DFT results

W substituting for Al at the Σ5 (210)[001] symmetric tilt grain boundary in L12 Al3Sc, 0.89 solute atoms per nm² by DFT (PBEsol) (remark: not checked against measurements) → E_seg (best site, relative to the matching site in bulk Al3Sc, negative if bound) -0.78 eV